DFT results

Compound	Space group	System	Method	Result
Sc3AgAl3Ge2	P31m, No. 157	neutral vacant Al site (Va_Al), 27-atom cell, from the pure elements	PET-OMAD-S (machine-learned potential)	formation enthalpy 0.78 eV
(001)-oriented Cs2PaF7 surface	C2/c, No. 15	13.9 Å film	HISS	VBM depth below vacuum 10.15 eV
MgSc2Se	R-3m	-	HSE06	electronic density of states near the Fermi level (within about 0.2 eV) 0.595 states/eV per atom; mean Fermi velocity ⟨vF⟩ 4.252 10⁵ m/s
Gd3ScCu16Ga4	P-43m	-	BEEF-vdW	electronic density of states near the Fermi level (within about 0.4 eV) 0.244 states/eV per atom; spin polarization around the Fermi energy -5.09 %; maximum site-projected spin moment 6.763 Bohr magnetons